Computed values

## homogeneous gas reaction in which HfF₄ and Al(C₂H₅)₃ swap ligands to yield Hf(C₂H₅)F₃ and Al(C₂H₅)₂F
PW6B95-D3(BJ) on a saddle from the learned potential OrbMol-v2 results
remark: not checked against measurements; DFT didn't confirm this saddle
ΔE_el(separated reactants → TS) for step 1 of 2 on the singlet potential energy surface: -100.9 kJ mol⁻¹

## Al₂SiO₅ (amorphous), one He atom, at one cell's bottleneck, in a ring of 3 Al, 2 Si and 5 O atoms, centred 1.78 Å from the nearest atom of the undisturbed glass, closest contact He to O 2.06 Å
r2SCAN+rVV10 results
remark: not checked against measurements; a learned potential made the glass; counted from a lower form of the glass
migration barrier from the lowest-energy site to the highest saddle point on the most favorable path through the glass: 1.02 eV